Crystal  Symmetry  Case  Method  Remark  m$_{h}$* (harmonic average over directions) [mₑ]
elpasolite Rb2KInF6  -  -  optB88-vdW  -  2.163
h-boron nitride  P6$_{3}$/mmc  -  rVV10  doubtful  1.167
silica (SiO$_{2}$)  P6$_{2}$22  uniaxial strain ∥ [1-100]: -0.75%  DFT-PBEsol  doubtful  2.716
layered perovskite Ag$_{2}$La$_{2}$O$_{10}$Ti$_{3}$  -  -  PBE+U  doubtful  1.413